DFT results

r²SCAN run on Au1 Ir3 in #166 finished: compression modulus = 294 GPa
PET-OMat-S (machine-learned potential) run on Ga6AlP5As2 in R3m finished: compression modulus = 72 GPa
PET-OMAD-S (machine-learned potential) run on Al1 As2 Bi2 In3 in #42 finished: compression modulus = 45 GPa
PET-OMat-S (machine-learned potential) run on Ga1 In1 Li2 Te4 in #82 finished: compression modulus = 25 GPa
GAM run on Ba1 Cl6 Mg1 Tl2 in #148 finished: compression modulus = 23 GPa
PET-OMat-S (machine-learned potential) run on Co1 Ni1 Zn2 in #123 finished: compression modulus = 152 GPa
PBEsol run on Zn4SiGeO8 in F-43m finished: compression modulus = 194 GPa
PBEsol run on Ga4Al2AsSb5 in P3m1 finished: compression modulus = 54 GPa
PET-MAD-S 1.6 (machine-learned potential) run on KAg3Se2 in P-3m1 finished: compression modulus = 16 GPa
PBEsol run on As2 Ba1 Ru1 in #166 finished: compression modulus = 84 GPa
HSE06 run on Ge6 Mo1 Si2 Ti2 W1 in #5 finished: compression modulus = 158 GPa
rVV10 run on Hf2 S1 Se1 Te2 in #156 finished: compression modulus = 33 GPa
r²SCAN run on Ti4NO in P2/m finished: compression modulus = 197 GPa
PBEsol run on Ag4 Cs1 K1 Rb2 S4 in #12 finished: compression modulus = 37 GPa
PET-OMAD-S (machine-learned potential) run on Cl6 Li2 Rb1 Y1 in #148 finished: compression modulus = 16 GPa
PBEsol run on BaAu in P63/mmc finished: compression modulus = 40 GPa
PBEsol run on Li1 Na1 S1 in #216 finished: compression modulus = 35 GPa
MACE-MPA-0 (machine-learned potential) run on C2 Ga1 In1 Nb4 in #187 finished: compression modulus = 162 GPa
PET-MAD-S 1.6 (machine-learned potential) run on Ag2 Ca3 Cu1 in #123 finished: compression modulus = 43 GPa
MACE-MPA-0 (machine-learned potential) run on Co3 Ni2 in #166 finished: compression modulus = 209 GPa
BEEF-vdW run on Ag1 Au1 Cs2 Te2 in #187 finished: compression modulus = 21 GPa
r²SCAN run on ordered Ga0.2Al0.8As in #119 finished: compression modulus = 76 GPa
PBEsol run on LaIrH6 in R-3m finished: compression modulus = 75 GPa
r²SCAN run on As1 In4 N2 P1 in #111 finished: compression modulus = 90 GPa